Calculations on the reaction SiH3(g) + Cl* → SiH3Cl(g) (abstraction by a radical) at a surface Si atom on Cl-covered Si(111) (1.15 nm² cell) with r²SCAN+rVV10 (remark: so low a frequency is only rough) yield a lower bound on the imaginary barrier frequency ω‡ of 194 1/cm.
Calculations on the etch step (*O)3Si(CH3) + HF(g) + H2O(g) → (*O)2SiF(CH3) + *OH + H2O(g) (HF breaking the Si-O back bond, with H2O as the proton's relay) on amorphous SiO<sub>2</sub> with 4.1 × 10¹⁴ Si-CH<sub>3</sub> groups/cm² (four-coordinate Si site, Si-O = 1.62/1.64/1.67 Å and Si-C = 1.85 Å in the initial state, 1.62 Å bond dissociates, 1.45 nm² periodic cell) with r²SCAN+rVV10 (remark: one patch of a glass that a learned potential made; one site of one small amorphous model) yield a TS imag. freq. (lower limit) of 392 1/cm.
Calculations on the reaction O-H* + Mo(MeCp)(CO)2(NO) → O-Mo(CO)2(NO)* + MeCpH (Mo(MeCp)(CO)2(NO) = dicarbonyl(methylcyclopentadienyl)(nitrosyl)molybdenum) on β-Si<sub>3</sub>N<sub>4</sub>(0001) with 6.0 OH/nm² and 6.0 NH/nm² (supercell area of 1.50 nm²) with r²SCAN+rVV10 (remark: an unconfirmed saddle; the slab has a lower form) yield a minimum possible magnitude of the transition state's imaginary frequency of 1095 1/cm and a ZPE contribution to the energy of the transition state measured from the separated reactants of -0.12 eV.
With r²SCAN+rVV10, we obtain for the reaction C3H9Si* + H2 → C3H10Si + H* at a full inhibitor layer of chlorotrimethylsilane (bound by SiMe3Cl → SiC3H9* + Cl*; 2.0 per nm²) on bare Mo(110) slab (supercell area of 1.54 nm²) (remark: the saddle covers only an earlier part of the step) a minimum possible magnitude of the transition state's imaginary frequency of 325 1/cm and a ZPE contribution to the energy of the transition state measured from the separated reactants of 0.09 eV.